Calculated properties

Compound  Symmetry  Theory  Result
CuSc2O4  P21/m  DFT (r2SCAN)  average volume per atom 11.8 Å³ per atom
Na2CuP  Cmcm  r²SCAN+rVV10  shear modulus G 24 GPa; Young's modulus E 61 GPa
Li17Mg5Mn4N16  P1  r²SCANh  calculated band-gap energy 0.65 eV
W2RuC  P-6m2  DFT (r2SCAN)  average volume per atom 12.7 Å³ per atom
AlV2O4  C2/m  r²SCAN+U  formation energy from the elements -2.77 eV atom⁻¹
Fe2Co4AlGe  P4/mmm  DFT (r2SCAN)  B0 209 GPa
Pb3Sn2GeTe6  P-3m1  hybrid DFT (HSE06)  calculated Eg^dir 0.62 eV
BaMn2SbP  I4mm  r²SCANh  average volume per atom 25.2 Å³ per atom
Mn3Cu3Ge2  P-6m2  DFT (r2SCAN)  maximum local magnetic moment 3.46 μB; magnetisation μ0M 0.00 T; magnitude of the spin polarization at the Fermi level 0.00 %; energetic preference for ferromagnetism over the lowest-lying alternative ordering -139 meV per magnetic atom
Ba2AgTaO5  P21/m  DFT (r2SCAN)  D_calc 6.92 g/cm3; signed distance to the hull of all other phases (positive above) 37 meV per atom; crystal binding energy relative to isolated atoms 5.93 eV atom⁻¹
Na4Li2Co2O5  P42/mnm  r²SCAN+U  formation energy from the elements -1.40 eV atom⁻¹
ZnNi4O8  R-3m  hybrid DFT (HSE06)  formation energy from the elements -0.96 eV atom⁻¹